DFT results

## HgPSeS2 (space group P-1)
r²SCAN+rVV10 results
formation energy: -0.26 eV/atom